DFT results

PbPt2Ca2 in Fdd2, orthorhombic was studied in r2SCAN, where its modulus of rigidity (G) equals 25 GPa and its modulus of elasticity in tension equals 68 GPa. Within HSE06, monoclinic hafnium oxide is found to have a theoretical energy gap of 5.69 eV. In experiments on it, the band gap is 5.8 eV (monoclinic). a GeSbSe(100) slab in C2/m, monoclinic was studied in the study of adsorption in HSE06+D4 (starting from r2SCAN+rVV10's structures), where its adsorption energy ΔE_O calculated with HSE06+D4 equals 1.08 eV, its adsorption energy ΔE_S calculated with HSE06+D4 equals 0.85 eV and its difference in adsorption energies ΔE_ads(O) − ΔE_ads(S) from D4-corrected HSE06 equals 0.226 eV. W2GdRbO8 in C2/c, monoclinic was studied in r2SCAN+U+rVV10, where its formation energy from the elements equals -2.71 eV/atom. The (001) surface of NaMgP in P4/nmm was studied in r2SCAN, where its surface energy equals 0.35 J m⁻². Within band alignment in G0W0 (on r2SCAN's bands), a half-Heusler BiNiSc(110) slab in F-43m, cubic is found to have an IP (G0W0) of 4.07 eV, an electron affinity from one-shot GW of 3.55 eV, a VBO for holes coming from GaAs (G₀W₀, most stable face) of -1.66 eV, a G0W0 limiting barrier height from GaAs of -1.66 eV and a G0W0 conduction band offset relative to GaAs for the most stable surface of 0.61 eV. The neutral gallium vacancy (VGa) in GaCs3Se3 in P2_1/c, monoclinic was studied in r2SCAN, where its ΔM_tot per vacancy equals 1 Bohr magnetons. Cr12GaBa17S36 in P1, triclinic was studied in HSE06, where its formation energy from the elements equals -1.65 eV/atom. Mg2EuAs2 in P-3m1, trigonal was studied in r2SCAN (remark: the magnetic order is undecided), where its magnetic moment per atom equals 1.40 μB per atom. Within RPBE, a GaPt2Ca2(101) slab in C2/c, monoclinic (slab: large) is found to have an oxygen adsorption energy calculated with the RPBE functional of -1.09 eV. SnK2Se3 in P-1, triclinic was studied in derived from HSE06, and from the study of self-trapping (r2SCAN, with the carrier's self-interaction removed), with any spin-orbit correction, where its theoretical conduction band minimum relative to the small hole polaron level, with any spin-orbit correction to Eg equals 0.95 eV. Within r2SCAN, AlB2-type niobium diboride is found to have an elongation of the Wulff shape of 1, an equilibrium morphology flatness of 1.04, a surface area fraction of the dominant form on the equilibrium crystal shape of 100 %, a ⟨γ⟩_Wulff of 1.81 J m⁻², a formation energy of a 5 nm nanoparticle of -0.612 eV/atom and an equilibrium morphology sphericity of 0.88. A (001)-oriented surface of kingstonite (Rh3S4) was studied in r2SCAN, where its surface energy equals 0.98 J m⁻². Within r2SCAN, BaCu2Te2 in Pnma is found to have a crystallographic density Dx of 6.67 g/cm^3, a decomposition energy (negative if stable) of 27 meV/atom and an energy of cohesion of 3.74 eV/atom. Within PBEsol, Ir4Mg7La3 in C2/m, monoclinic is found to have a theoretical energy gap of 0.00 eV. A substitutional silver impurity (AgB) in gamma-orthorhombic boron was studied in the study of a defect (r2SCAN, against HSE06's band edges), where its ΔHf of the defect at EF = E_VBM + Eg/2 in its most favorable growth limit equals 4.78 eV.